Calculated properties

compound	system	method	remark	quadrupole coupling C_Q of ¹¹⁵In [MHz]	field-gradient asymmetry η
amorphous form of InGaZnO4	In atom (neighbours O at 2.10, 2.20, 2.23, 2.24 and 2.41 Å; H at 1.80 Å; nearest metal Zn at 3.09 Å; 1.8 Å from the defect) at an O vacancy holding one H (charge -1; as H on metal; the missing O was bonded to 3 In and 1 Ga; nearest metals Ga at 1.5 Å, Zn at 1.9 Å, Ga at 2.2 Å, Zn at 3.2 Å and Ga at 3.3 Å)	HSE06 on r²SCAN geometries	such values missed their lab check, which had only other elements; a learned potential made the glass; metals trap two of the electrons, and in HSE06 such forms are almost never as stable as charge +1	-302	0.73